compound & symmetry & theory & average volume per atom [Å³/atom] \\
\hline
InZn$_{2}$Sc & P4/mmm & optB86b-vdW & 18.3 \\